RuO4 adsorbed on Si(111), with one CH3 on each top Si atom, coverage 0.87 per nm², reacted: split into RuOH (with H from the surface, on C) and 3 × O (on Si), 3 Ru-O bonds opened
functional: RPBE-D3//r²SCAN+rVV10
remark: not checked against measurements; other products may be lower
energy of reactive adsorption from the gas phase, negative for exothermic adsorption: -2.60 eV